[transition-state theory on HSE06-D3(BJ)//r²SCAN+rVV10] α-cristobalite SiO2(101) with 4.9 NH2 per nm², reaction N-H* + SiMe3(NMe2) → N-SiMe3* + HNMe2 (SiMe3(NMe2) = (dimethylamino)trimethylsilane), 1.63 nm² cell, gas at 10 Pa (remark: r2SCAN+rVV10 missed its lab check on sticking probabilities; the slab has a lower form; the surface is metastable, as it has a lower form): log10 of the net rate per site in s⁻¹ at 150 °C, ignoring competing reactions = -10.9, log10 of the net rate per site in s⁻¹ at 250 °C, ignoring competing reactions = -9.3, log10 of the net rate per site in s⁻¹ at 350 °C, ignoring competing reactions = -8.2, log10 of the net rate per site in s⁻¹ at 450 °C, ignoring competing reactions = -7.4
[HSE06 + transition-state theory with a kT/h prefactor] undercoordinated Si atom with a dangling bond and bonds to one O and two Si near the dielectric-semiconductor interface in model 2 of the HfO₂/SiO₂/Si(001) stack, 0.5 Å into the Si from interface 1, the upper (001) face of Si against SiO2, total charge +1, reaction: Si-H + H on an anion → bare Si + H2 (remark: one path at one site in one model; the reactants have a lower arrangement; this method missed its lab check): log₁₀ of the forward reaction rate (s⁻¹) including zero-point energy at 125 °C = 4.2, log₁₀ of the forward reaction rate (s⁻¹) including zero-point energy at 400 °C = 8.0
[HSE06] interstitial vanadium inside the layer in free-standing monolayer 2H-MoTe2 (remark: such sites, shapes and spins missed their lab check): distance from V to the nearest Mo atom, charge state q = -1 = 2.43 Å, net Bader charge of V in the -1 charge state = 0.92 e, distance from V to the nearest Mo atom, charge state q = -2 = 2.57 Å, net Bader charge of V in the -2 charge state = 0.98 e
[HSE06 on r²SCAN geometries] underdense amorphous InGaZnO₄ of density 4.75 g/cm³, O atom (neighbours Zn at 1.88 Å (which has 3 O), Zn at 1.94 Å (4 O), In at 2.12 Å (4 O); 2.99 Å from the defect) at an O vacancy (charge +1; the missing O was bonded to 3 In; nearest metals In at 2.2 Å, In at 2.3 Å, In at 3.0 Å, Zn at 3.2 Å and In at 3.7 Å) (remark: not checked against measurements; a learned potential made the glass; this form is never the stable one in HSE06): isotropic component of the ¹⁷O hyperfine tensor = -81.0 MHz, principal value of A(¹⁷O) with the smallest magnitude = -73.4 MHz, ¹⁷O hyperfine tensor eigenvalue of second-largest magnitude = -73.5 MHz, largest-magnitude principal value of the ¹⁷O hyperfine tensor = -96.1 MHz
[RPBE on rescaled rev-vdW-DF2 geometries] Si-terminated NbSi₂(10-12) with one Nb atom 3.3 Å below the surface replaced by N, N relaxes off the site (remark: the same calculation in rev-vdW-DF2 missed its lab check on pure metals): E_form(N_Nb) with respect to NH₃(g) − 3/2 H₂(g) and solid Nb = 4.75 eV, segregation energy E_seg with respect to the same type of site at a depth of 4.1 Å (negative if this site is favoured) = -0.67 eV
[RPBE//rev-vdW-DF2] chain-C6 adsorbed on Si-terminated tetragonal MoSi2(112), chain-C6: a chain of bare carbon atoms (remark: the same calculation in rev-vdW-DF2 missed its lab check): formation energy referenced to gas-phase CH₄ and H₂ = 11.87 eV
[ωB97M-V//ωB97X-D3(BJ)] gaseous SiH3(OPh), name: (phenoxy)silane (remark: the ion is at best metastable): root-mean-square radius of the excess electron's orbital at the optimized anion geometry = 2.0 Å
[r²SCAN ΔSCF on HSE06 geometries] GaN capped with Si₃N₄ on its polar surfaces, N atom (bonded to 1 H at 1.03 Å, 2 Si at 1.84 to 2.10 Å and 1 Ga at 2.03 Å; 3.4 Å from the defect's centre; 1.4 Å into the amorphous Si3N4 from the interface at the Ga face (0001) of GaN) at a Ga dangling bond (backed by three N) (charge -1; 0.5 Å into the GaN from the interface at the Ga face (0001) of GaN) in a stack (remark: atoms' shifts narrowly missed their lab check; one small model of the interface; the defect has rebonded away from its first site): N 1s chemical shift relative to the same atom in the absence of the defect = -1.06 eV